Nickel on the iron site (Ni_{Fe}) (3-fold site) in Fe2BiScO6 (R3, no. 146) (1 in every 8 substituted) was studied in PBE (remark: doubtful), where its substitution energy E_sub equals 1.7 eV. Phosphorus on the arsenic site (P_{As}) (site 1 of 2) in Pd2As (P31m, no. 157) (1 in every 9 substituted) was studied in PBEsol, where its substitution energy E_sub equals -0.2 eV. Niobium on the scandium site (Nb_{Sc}) in Hf5Sc (P-62m, no. 189) (1 in every 6 substituted) was studied in PBEsol, where its substitution energy E_sub equals 0.7 eV. Zirconium on the tantalum site (Zr_{Ta}) in Ta2O5 (Pbam, no. 55) (1 in every 8 substituted) was studied in r2SCAN, where its substitution energy E_sub equals 1.1 eV.